First-principles data

Measurements on undoped BaTiO3 (P4mm) find a band gap of 3.15 eV. DFT-HSE06 gives Sb substituting for Ti (site 1 of 2) in hexagonal BaTiO3 in P63/mmc (1 in 6) a computed widest gap near the Fermi level of 2.707 eV, a computed gap between filled and empty levels of 0.710 eV, a net spin moment of the cell of 1 μB and a largest spin moment on one atom of 0.721 μB. r²SCAN+SOC gives Cs₂ZnSnTe₄ in I4̄2m, no. 121 a computed band gap of 1.0 eV. DFT-r2SCAN predicts that PdAuAgSn2 in P3m1 has a computed band gap of 0.0 eV. DFT (LDA) gives Si incorporated on the Ga sublattice in Mg₃GaSn₄ in Pmmm, no. 47 (site fraction 1/4) a density of states within about 0.4 eV of the Fermi level of 0.442 states/eV per atom.